1. xenotime-type LuO4P: r²SCAN, quasi-harmonic to first order αc (300 K, r²SCAN) 5.2 ppm/°C; vs experimental value: linear thermal expansion coefficient 7.25 10⁻⁶/K (zircon, along c, 298 to 1273 K, high-temperature XRD)
2. B2Ru3Tm [#191]: r²SCAN, quasi-harmonic to first order αc (300 K, r²SCAN) 7.1 ppm/°C